Formula, Case, Functional, Isotropic ¹⁴N hyperfine coupling a [MHz], Axial ¹⁴N hyperfine coupling b (A∥ = a + 2b) [MHz], Quadrupole coupling eQVzz/h of ¹⁴N [MHz], Net spin on the atom (in its Voronoi cell) [electrons]
w-AlN, "Vac_N-Sc_Al complex, charge +2, spin 1/2, about Cs symmetry, nucleus: N with 4 Al at 1.84 to 1.92 Å, 3.65 Å from the atom with the most spin, mean of 2 alike", PBEsol on HSE06 geometries, 6.15, 2.01, 0.47, 0.040